DFT results

Calculations on Y6InP2Se3 in C2/m with r2SCAN yield an ε_2 at 0.5 eV excluding the intraband (Drude) term of 26, an ε_2 at 0.75 eV excluding the intraband (Drude) term of 16, an ε_2 at 1 eV excluding the intraband (Drude) term of 14, an ε_2 at 1.25 eV excluding the intraband (Drude) term of 13, an ε_2 at 1.5 eV excluding the intraband (Drude) term of 10 and an ε_2 at 2 eV excluding the intraband (Drude) term of 6.3.
Calculations on BaAg2Zn3 in C2/m with r2SCAN yield an ε_2 at 0.5 eV excluding the intraband (Drude) term of 92, an ε_2 at 0.75 eV excluding the intraband (Drude) term of 63, an ε_2 at 1 eV excluding the intraband (Drude) term of 42, an ε_2 at 1.25 eV excluding the intraband (Drude) term of 29, an ε_2 at 1.5 eV excluding the intraband (Drude) term of 22 and an ε_2 at 2 eV excluding the intraband (Drude) term of 13.
With r2SCAN, we obtain for Sr2Ca6RhAg in Fm-3m an ε_2 at 0.5 eV excluding the intraband (Drude) term of 38, an ε_2 at 0.75 eV excluding the intraband (Drude) term of 28, an ε_2 at 1 eV excluding the intraband (Drude) term of 28, an ε_2 at 1.25 eV excluding the intraband (Drude) term of 22, an ε_2 at 1.5 eV excluding the intraband (Drude) term of 12 and an ε_2 at 2 eV excluding the intraband (Drude) term of 7.4.
Calculations on CaZrSb2 in R-3m with r²SCAN+rVV10 yield an ε_2 at 0.5 eV excluding the intraband (Drude) term of 2.0, an ε_2 at 0.75 eV excluding the intraband (Drude) term of 13, an ε_2 at 1 eV excluding the intraband (Drude) term of 23, an ε_2 at 1.25 eV excluding the intraband (Drude) term of 21, an ε_2 at 1.5 eV excluding the intraband (Drude) term of 19 and an ε_2 at 2 eV excluding the intraband (Drude) term of 6.6.
Calculations on MgIn5 in P4/mmm with r2SCAN yield an ε_2 at 3 eV excluding the intraband (Drude) term of 4.3 and an ε_2 at 5 eV excluding the intraband (Drude) term of 0.87.
With r2SCAN, we obtain for SrRh3Si2 in P6/mmm an ε_2 at 3 eV excluding the intraband (Drude) term of 7.5 and an ε_2 at 5 eV excluding the intraband (Drude) term of 5.8.
Calculations on LaY2Ga in P4/mmm with r2SCAN yield an ε_2 at 0.5 eV excluding the intraband (Drude) term of 27, an ε_2 at 0.75 eV excluding the intraband (Drude) term of 32, an ε_2 at 1 eV excluding the intraband (Drude) term of 37, an ε_2 at 1.25 eV excluding the intraband (Drude) term of 28, an ε_2 at 1.5 eV excluding the intraband (Drude) term of 30 and an ε_2 at 2 eV excluding the intraband (Drude) term of 19.
With r2SCAN, we obtain for Li2PtAl2 in R-3m an ε_2 at 0.5 eV excluding the intraband (Drude) term of 15, an ε_2 at 0.75 eV excluding the intraband (Drude) term of 9.5, an ε_2 at 1 eV excluding the intraband (Drude) term of 14, an ε_2 at 1.25 eV excluding the intraband (Drude) term of 17, an ε_2 at 1.5 eV excluding the intraband (Drude) term of 11 and an ε_2 at 2 eV excluding the intraband (Drude) term of 6.8.
With r2SCAN, we obtain for Ba3Ga2Al3 in Cmcm an ε_2 at 3 eV excluding the intraband (Drude) term of 13 and an ε_2 at 5 eV excluding the intraband (Drude) term of 5.2.
With r2SCAN, we obtain for Mg2Co5GaB2 in P4/mbm an ε_2 at 0.5 eV excluding the intraband (Drude) term of 57, an ε_2 at 0.75 eV excluding the intraband (Drude) term of 25, an ε_2 at 1 eV excluding the intraband (Drude) term of 24, an ε_2 at 1.25 eV excluding the intraband (Drude) term of 20, an ε_2 at 1.5 eV excluding the intraband (Drude) term of 22 and an ε_2 at 2 eV excluding the intraband (Drude) term of 16.
Calculations on Ca2RuAl3 in R-3m with r2SCAN yield an ε_2 at 0.5 eV excluding the intraband (Drude) term of 62, an ε_2 at 0.75 eV excluding the intraband (Drude) term of 35, an ε_2 at 1 eV excluding the intraband (Drude) term of 26, an ε_2 at 1.25 eV excluding the intraband (Drude) term of 22, an ε_2 at 1.5 eV excluding the intraband (Drude) term of 19 and an ε_2 at 2 eV excluding the intraband (Drude) term of 19.
Calculations on Ca3LaTe4 in Cmmm with r²SCAN+rVV10 yield an ε_2 at 0.5 eV excluding the intraband (Drude) term of 0.08, an ε_2 at 0.75 eV excluding the intraband (Drude) term of 0.58, an ε_2 at 1 eV excluding the intraband (Drude) term of 1.1, an ε_2 at 1.25 eV excluding the intraband (Drude) term of 1.0, an ε_2 at 1.5 eV excluding the intraband (Drude) term of 1.1 and an ε_2 at 2 eV excluding the intraband (Drude) term of 0.44.
With r2SCAN, we obtain for Zr7Ni3 in P6_3mc an ε_2 at 3 eV excluding the intraband (Drude) term of 14 and an ε_2 at 5 eV excluding the intraband (Drude) term of 8.9.
With r2SCAN, we obtain for YSc2Ru2 in P4/mbm an ε_2 at 0.5 eV excluding the intraband (Drude) term of 27, an ε_2 at 0.75 eV excluding the intraband (Drude) term of 56, an ε_2 at 1 eV excluding the intraband (Drude) term of 45, an ε_2 at 1.25 eV excluding the intraband (Drude) term of 31, an ε_2 at 1.5 eV excluding the intraband (Drude) term of 32 and an ε_2 at 2 eV excluding the intraband (Drude) term of 22.
Calculations on ErPd2Sn in Fm-3m with r2SCAN yield an ε_2 at 0.5 eV excluding the intraband (Drude) term of 39, an ε_2 at 0.75 eV excluding the intraband (Drude) term of 36, an ε_2 at 1 eV excluding the intraband (Drude) term of 22, an ε_2 at 1.25 eV excluding the intraband (Drude) term of 16, an ε_2 at 1.5 eV excluding the intraband (Drude) term of 30 and an ε_2 at 2 eV excluding the intraband (Drude) term of 13.
With r2SCAN, we obtain for Y2NbMnSi2 in P-4m2 an ε_2 at 3 eV excluding the intraband (Drude) term of 13 and an ε_2 at 5 eV excluding the intraband (Drude) term of 9.0.